Calculated properties

| compound | space group | system | functional | result |
|---|---|---|---|---|
| SnSi4C3Ge2 | P3m1 | at 10 GPa | DFT (PBEsol) | unit-cell parameter a 3.363 Å; c-axis lattice parameter 14.45 Å; theoretical density 4.840 g/cm^3; mean nearest-neighbor separation 1.973 Å; minimum first-shell distance around Si 1.829 Å; distance from Si to its farthest first-shell neighbor 2.006 Å |
| BaPbHf2O6 | Cm | - | DFT-LDA | calculated minimum direct band gap 3.867 eV |
| KAsGeO | R3m | - | DFT-LDA | calculated minimum direct band gap 0.602 eV |
| GeTaCSn | Pmm2 | - | DFT (PBE) | DOS within ~0.2 eV of EF 0.567 states/eV per atom; average Fermi velocity 4.640 10⁵ m/s |